Q: What does vdW-DF give for ZnIn2SnO6 [R-3, rhombohedral]?
A: The calculated energy gap is 1.39 eV.

Q: What does HSE03 give for W2AuPd3 [Pmm2, orthorhombic] (+2.4% uniaxial strain along [001])?
A: The calculated energy gap is 0.00 eV.

Task: estimate the LDA result for Al4AsS3 [I4/mmm, tetragonal].
Answer: calculated energy gap 0.00 eV

Q: What does HSEsol give for CdPb4Te5 [I4/mmm]?
A: The calculated energy gap is 0.56 eV.

Task: estimate the HSE12 result for layered hexagonal MgMoN2 (+1% biaxial strain in the (0001) plane).
Answer: calculated energy gap 1.20 eV

Q: What does HSE06 give for Co2NiCu3Sn6 [R-3, rhombohedral] (at 4 GPa)?
A: The calculated energy gap is 0.00 eV.

Q: What does HSE06 give for HfSe2 [I-42d]?
A: The calculated energy gap is 2.67 eV.
Experimentally, HfSe2 (P-3m1) has a band gap of 1.13 eV.

Q: What does r2SCAN give for Cd3HgZn2Se6 [P3m1, trigonal]?
A: The calculated energy gap is 0.67 eV.

Task: estimate the evGW0@r²SCAN result for InCdGaF6 [P312, trigonal] (+3.6% biaxial strain in the (0001) plane).
Answer: calculated energy gap 5.48 eV

Task: estimate the sX-LDA result for Fe2SiGe [P4/mmm, tetragonal].
Answer: calculated energy gap 0.00 eV

Task: estimate the optB88-vdW result for Ta2CN [P3m1, trigonal].
Answer: calculated energy gap 0.00 eV

Task: estimate the HSE06 result for TaMo5 [Cmmm, orthorhombic] (at 10 GPa).
Answer: calculated energy gap 0.00 eV

Task: estimate the HSE03 result for L10 NiFe (+0.5% biaxial strain in the (110) plane).
Answer: calculated energy gap 0.00 eV

Q: What does GW (G₀W₀@PBEsol) give for wurtzite CdSe [P63mc] (+2% uniaxial strain along [1-100], other dimensions held)?
A: The calculated energy gap is 1.15 eV.
Experimentally, unstrained CdSe (hexagonal, P63mc) has a band gap of 1.74 eV.

Task: estimate the HSE06 result for Ti4NiAu [P4/mmm, tetragonal].
Answer: calculated energy gap 0.00 eV

Q: What does HSE06 give for In2GaSb3 [Imm2]?
A: The calculated energy gap is 0.34 eV.